First-principles data

formula & space group & system & method & result \\
\hline
GaRu2V2 & Cmcm, #63 & (001)-oriented surface, slab thickness = 8.3 Å & DFT-HSE06 & E_vac − E_F 4.79 eV \\
SnW3S7Se & P3m1, #156 & - & r²SCAN+rVV10 & density of states within about 0.4 eV of the Fermi energy 0.048 states/eV per atom \\
Ru5Fe3Ir & Imm2, #44 & - & PET-OMat-S (machine-learned potential) & polycrystalline transverse sound velocity 3.561 km s⁻¹; elastic Debye temperature θ_D 500.2 K \\
Sc2S2Se & Immm, #71 & (100)-oriented surface, slab thickness = 14.9 Å & DFT-r2SCAN & calculated direct band gap 1.570 eV \\